First-principles data

crystal  system  functional  remark  solution energy (against a free Sb atom) [eV]
interstitial Sb in porous organosilicate glass (SiCOH) (methyl:Si ratio 2:3)  charge state 0, averaged over the lowest-energy site in each cell  DD-PBE0 on r2SCAN geometries  not checked against measurements; the glass is a bond-switching model  -0.19